DFT results

gas-phase silylation reaction NbF₅ + Si₂H₆ → Nb(SiH₃)F₄ + SiH₃F | ωB97M-V//ωB97X-D3(BJ) (remark: not checked against measurements) | ΔGr at 1 bar and 100 °C 21.6 kJ mol⁻¹ | ΔGr at 1 bar and 200 °C 20.5 kJ mol⁻¹ | ΔGr at 1 bar and 300 °C 19.6 kJ mol⁻¹ | ΔGr at 1 bar and 400 °C 18.7 kJ mol⁻¹